Calculated properties

| crystal | symmetry | method | remark | ε$_{∞}$ (isotropic average) | n$_{avg}$ (long-wavelength limit, mean over directions) |
|---|---|---|---|---|---|
| cubic perovskite barium zirconium sulfide | - | GGA-PBEsol | doubtful | 11.12 | 3.334 |
| trigonal Ba$_{2}$OsO$_{6}$ | P$\bar{3}$m1, trigonal | r²SCAN | doubtful: two programs disagree under PBEsol | 5.415 | 2.327 |
| trigonal ScInPbBr$_{6}$ | P312, trigonal | GGA-PBEsol | - | 4.773 | 2.185 |
| orthorhombic BeSnPAs | I2$_{1}$2$_{1}$2$_{1}$, orthorhombic | GGA-PBEsol | doubtful | 12.44 | 3.527 |